single In atom on freestanding monolayer 1H-MoS2 with one Mo and its six coordinating S atoms removed, where it lands | r2SCAN+rVV10 (remark: this method missed its lab check) | perpendicular distance from the mid-plane of the sheet 0.00 Å
bare Cu(111) slab, reaction AlMe3 → AlMe2* + Me* (AlMe3 = trimethylaluminium), 0.88 nm² cell | RPBE//r2SCAN+rVV10 (remark: r2SCAN+rVV10 missed its lab check on barriers; a lower path may exist) | barrier height measured from the adsorbed state 0.18 eV | apparent activation energy relative to the separated reactants 0.56 eV
Si-doped Σ3 (111)[1-10] coherent twin grain boundary of fcc Ir, substituting for Ir, 5.21 solute atoms per nm² | r2SCAN | shortest Si–Ir interatomic distance 2.64 Å | net atomic charge of the Si solute from Bader analysis 1.01 e | normal expansion relative to the clean grain boundary -0.07 Å
tetragonal P42/nmc Hf0.25Zr0.75O2 with Gd substituting 12.5% of the cation sites and charge-compensating vacancies on 3.12% of the O sites, stress-free, one quasi-random Zr21Hf7Gd4O62 cell | r2SCAN (remark: the same calculation in r2SCAN+rVV10 missed its lab check; the tetragonal cell is distorted, and is tetragonal only on average) | average low-frequency dielectric constant at constant strain 35.7 | lowest eigenvalue of the clamped static dielectric tensor 28.2 | middle principal static relative permittivity at fixed strain 36.4 | largest principal static εr at constant strain 42.5
Ge-substituted Pbca Hf0.5Zr0.5O2 (antipolar orthorhombic), Ge/(all cations) = 6.25%, clamped to the polar phase's (001) plane at -3% biaxial strain, in its own lowest orientation, one quasi-random Hf15Zr15Ge2O64 cell | LDA (remark: not checked against measurements) | relative energy with respect to the ferroelectric Pca2_1 film -63.3 meV per formula unit
hydroxylated monoclinic ZrO2(-111) with 4.5 bridging OH nm⁻², reaction O-H* + Ru(tmm)(CO)3 → O-Ru(CO)3(tmm·H)* (Ru(tmm)(CO)3 = tricarbonyl(trimethylenemethane)ruthenium) at a full inhibitor layer of butylphosphonic acid (bound by BuPO3H2 + OH* → PC4H10O3* + H2O; 4.5 per nm²), 1.33 nm² cell, gas at 10 Pa | transition-state theory on optB88-vdW//r2SCAN+rVV10 (remark: not checked against measurements; a structure isn't fully relaxed; from a constrained structure, not a true saddle; other bonds change too; the reference layer relaxed to a lower form; with estimated vibrations) | log10 of the forward rate constant from the adsorbed state (s⁻¹) at 250 °C -57.4
a perfect crystal of hcp Ru, pulled normal to (10-12) at 0 K with the lateral lattice held and no shear, in its smallest cell, which allows no slip, tension positive | RPBE | σn at ε = 0% -0.1 GPa | σn at ε = 3% 14.5 GPa | σn at ε = 6% 25.2 GPa | σn at ε = 9% 32.2 GPa | σn at ε = 12% 35.5 GPa | σn at ε = 13.5% 35.6 GPa
Sn(NMe2)4 adsorbed on bare Ge(100), with buckled dimers (p(2×2)), coverage 0.78 per nm², intact | r2SCAN+rVV10 (remark: at best metastable, as a reacted form is lower in r2SCAN+rVV10) | substrate deformation energy E_def,sub 0.57 eV | adsorbate distortion energy 1.19 eV | interaction energy (E_int) of the distorted fragments, adsorbate and surface -4.33 eV | nonlocal vdW term of the adsorption energy -0.91 eV
gaseous CpH, name: cyclopentadiene | binary-encounter-Bethe (BEB) theory on Hartree-Fock orbitals with an ωB97M-V threshold (remark: not checked against measurements) | total cross section for ionization by electron impact at 10 eV 0.310 Å² | total cross section for ionization by electron impact at 12 eV 0.798 Å² | total cross section for ionization by electron impact at 15 eV 1.81 Å² | total cross section for ionization by electron impact at 20 eV 4.06 Å² | total cross section for ionization by electron impact at 30 eV 7.60 Å² | total cross section for ionization by electron impact at 50 eV 10.6 Å²
amorphous In-Zn mixed oxide with a molar In-to-Zn ratio of 1:3, O atom (bonded to 2 In and 2 Zn at 1.98 to 2.17 Å), defect-free, quenched sample 4 | LAK on r2SCAN geometries (remark: such values missed their lab check; a learned potential made the glass) | C_Q(¹⁷O) -1.12 MHz
gas-phase reaction MoF(OH)4 → MoF(OH)3 + OH | CCSD(T)//PBE0-D3(BJ) (remark: not checked against measurements) | bond dissociation energy at 298 K (as an enthalpy) 341.1 kJ/mol
H2S on GaN(10-10) with every top Ga capped by one OH and every top N capped by one H, coverage 1.01 per nm², intact | r2SCAN+rVV10 | substrate deformation energy E_def,sub 0.10 eV | adsorbate distortion energy 0.01 eV | interaction energy (E_int) of the distorted fragments, adsorbate and surface -0.55 eV | nonlocal vdW term of the adsorption energy -0.16 eV | ZPE change on adsorption 0.07 eV | highest harmonic wavenumber of the adsorbate 2563 cm^-1